Calculated properties

We ran WC on a (111) film of Ag (about 7 Å thick) and found that its calculated band gap is 0.0 eV.
When tetragonal ordered AgI0.5Br0.5 in No. 123 is calculated with DFT-PBEsol, the calculated band gap is 0.2 eV.
When a 2D form of monoclinic ordered Sb2Se1.5Te1.5 in No. 6 (2 layers) is calculated with DFT-r2SCAN, the calculated band gap is 0.5 eV. Experiment gives bulk Sb2Se1.5Te1.5 (alloy) an optical gap of 0.09 eV (optical properties).
We ran PBE+D3(BJ) on a 2D form of monoclinic ZrTiSeS5 in No. 6 (1 layer) and found that its calculated band gap is 0.6 eV.
When monoclinic Cd3Te2Se in No. 8 is calculated with HSE06@PBE, the calculated band gap is 1.0 eV.
When tetragonal ScHfRu2 in No. 123 is calculated with DFT-PBEsol, the calculated band gap is 0.0 eV.
When a (001) slab of orthorhombic CdSbS2Cl in No. 62 (19.2 Å film) is calculated with DFT-HSE06, the calculated band gap is 1.6 eV.
When cubic ordered PbTe0.25S0.75 in No. 221 is calculated with DFT-PBE, the calculated band gap is 0.2 eV.
We ran DFT (LDA) on monoclinic ordered Sc0.5Al0.5N in No. 8 (remark: doubtful: it relaxed to a cell whose proportions differ from the given one's by over 8%) and found that its calculated band gap is 1.3 eV.
We ran PBEsol0 on Sn3GeO8 in I-42m and found that its calculated band gap is 2.9 eV.
We ran PBE0@PBE on rutile HfO2 in P42/mnm and found that its calculated band gap is 6.6 eV. As measured, HfO2 (phase not stated) has a band gap of 5.8 eV.
When the (001) surface of Ti2NbN3 in Immm (18.2 Å film) is calculated with DFT-PBEsol, the calculated band gap is 0.0 eV.